Computed values

At the N12 level, BaSrCu2Si2 (P-3m1) shows a calculated band gap Eg of 0.00 eV.